Computed values

When the reaction [CHO2]* + HfCp(NMe2)3 → NMe2* + [CHO2]Hf(C5H5)(NMe2)2 (HfCp(NMe2)3 = (cyclopentadienyl)tris(dimethylamido)hafnium) at a full inhibitor layer of HCOOH (bound by HCOOH + OH* → CHO2* + H2O; 4.1 per nm²), less one molecule per cell, on amorphous SiO2 with 4.1 OH per nm² (1.45 nm² cell) is calculated with ωB97M-V//r²SCAN+rVV10 (remark: not checked against measurements; from a constrained structure, not a true saddle; one patch of a glass that a learned potential made; the slab has a lower form), the transition-state energy (relative to the separated reactants) is -0.57 eV and the activation barrier (from the adsorbed state) is 0.59 eV.
When the reaction N-H* + HfCp(NMe2)3 → N-Hf(C5H5)(NMe2)2* + HNMe2 (HfCp(NMe2)3 = (cyclopentadienyl)tris(dimethylamido)hafnium) at a full inhibitor layer of pivalic acid (bound by tBuCOOH + NH2* → C5H9O2* + NH3; 3.4 per nm²), less one molecule per cell, on a-Si3N4 with 4.3 NH2/nm² and 4.3 NH/nm² (1.16 nm² supercell) is calculated with HSE06-D3(BJ)//r²SCAN+rVV10 (remark: not checked against measurements; from a constrained structure, not a true saddle; its edge-sharing tetrahedra may be unusually reactive; one patch of a glass that a learned potential made; the slab has a lower form), the transition-state energy (relative to the separated reactants) is 3.14 eV, the activation barrier (from the adsorbed state) is 4.01 eV and the shift of the transition-state energy by the inhibitor (inhibited less uninhibited surface, each at its best site) is 3.74 eV.
We ran rev-vdW-DF2//r²SCAN+rVV10 on the reaction HfCl4 → HfCl3* + Cl* at a full inhibitor layer of hexafluoroacetylacetone (enol) (bound by Hhfac → C5HO2F6* + ½ H2; 2.5 per nm²) on clean (0001) surface of ruthenium (1.57 nm² supercell) (remark: not checked against measurements; the inhibitors move aside, over an unknown barrier; the top may be a constrained point on the way into the layer) and found that its transition-state energy (relative to the separated reactants) is 0.34 eV and its shift of the transition-state energy by the inhibitor (inhibited less uninhibited surface, each at its best site) is 2.67 eV.
When the reaction O-[C3H9Si]* + HfCl4 → O-HfCl3* + [C3H9Si]Cl at a full inhibitor layer of (dimethylamino)trimethylsilane (bound by SiMe3(NMe2) + H* → SiC3H9* + C2H7N; 2.7 per nm²), less one molecule per cell, on a-Al2O3 with a surface OH coverage of 7.2 per nm² (1.11 nm² supercell) is calculated with optB88-vdW//r²SCAN+rVV10 (remark: not checked against measurements; one patch of a glass that a learned potential made; the slab has a lower form), the transition-state energy (relative to the separated reactants) is -0.14 eV, the activation barrier (from the adsorbed state) is 1.75 eV, the reaction energy (from the separated reactants to the adsorbed products) is -1.50 eV and the reaction energy (from the separated reactants to the separated products) is -0.52 eV.